| formula | symmetry | system | theory | substitution energy [eV] |
|---|---|---|---|---|
| Zr₂WGe₂ | P4/mbm | Ta-for-Zr substitution, 1 of 12 replaced | DFT-r2SCAN | 1.30 |